First-principles data

crystal	system	theory	remark	result
Ge dangling bond back-bonded to three Ge atoms near the SiO2/Ge(001) interface	0.7 Å into the Ge from interface 1, total charge 0, reaction: Ge• + NH3 → Ge-NH2 + H	r2SCAN+rVV10	one path at one site in one model; the released atom ends up bonded, not free; the bonds that change differ from those named; the end differs between HSE06 and r2SCAN; not checked against measurements	reverse barrier 0.92 eV
otherwise hydrogen-terminated Si(110) surface	reaction AsH2* + H* → AsH* + H2(g) (elimination from an adsorbed fragment; the group's H leaves with the other site's H) at two bonded surface atoms (Ge-AsH2 and Ge-H), 1.25 nm² cell	RPBE//r2SCAN+rVV10	not checked against measurements; the path's product lies well above the lowest	reverse barrier (from the adsorbed products) 0.06 eV